Simulation summary

When YAgSe2 in P-421m, No. 113 is calculated with MACE-MPA-0 (machine-learned potential), the formation energy is -1.2 eV/atom.
When a neutral Ru-on-Mo antisite in WMo2Ru5 in Fmm2 (32-atom cell) is calculated with DFT (r2SCAN), the mean outward shift of the defect site's first shell of neighbours is -0.023 Å and the largest shift of a host atom is 0.045 Å.
When ordered Cu2Zn0.5Cd0.5PbTe4 in Amm2, No. 38 is calculated with DFT (r2SCAN), the density of states within about 0.4 eV of the Fermi level is 0.333 states/eV per atom.
When a Zn_Cu center (5-fold site) in Sr2Cu3InSn4 in P-4m2, No. 115 (sublattice concentration 1/12) is calculated with SOGGA11, the density of states within about 0.4 eV of the Fermi level is 0.311 states/eV per atom.
We ran hybrid DFT (HSE06) on a Si_Ga center (4-fold site) in Ca2AgGa3Al4 in C222, No. 21 (sublattice concentration 1/9) and found that its substitution energy is 0.4 eV.
When a neutral O_i center in Ag2CuAlSe4 in I-4, No. 82 (vs. pure elements, 32 atoms/cell) is calculated with r²SCAN+D3(BJ)-ATM (remark: doubtful: it includes the strain energy of another functional's geometry), the formation energy is -1.1 eV.
When the (001) BaPd4Ge4 surface in I4/m, No. 87 (film thickness 9.5 Å) is calculated with hybrid DFT (HSE06) (remark: doubtful: it includes the strain energy of another functional's geometry), the surface energy is 0.7 J/m2.
We ran DFT (r2SCAN) on RbKCdO2 in I4mm, No. 107 and found that its volume is 23 Å³/atom.